Simulation summary

Q: What does PET-MAD-S 1.6 (machine-learned potential) give for Ca₄ZnTe₅ (R3̄m, rhombohedral)?
A: The lowest optical phonon at the zone centre (negative if imaginary) is 16.80 cm⁻¹.

Task: estimate the DFT-HSE06 result for ZrIr₆Al (P4/mmm, tetragonal).
Answer: lowest optical phonon at the zone centre (negative if imaginary) 92.19 cm⁻¹

Task: estimate the PET-OMat-S (machine-learned potential) result for Ta₅W₄Ru (P4/mmm, tetragonal).
Answer: lowest optical phonon at the zone centre (negative if imaginary) 43.51 cm⁻¹

Q: What does PET-OMat-S (machine-learned potential) give for HgBe₇S₆Se₂ (P3m1, trigonal)?
A: The lowest optical phonon at the zone centre (negative if imaginary) is 28.58 cm⁻¹.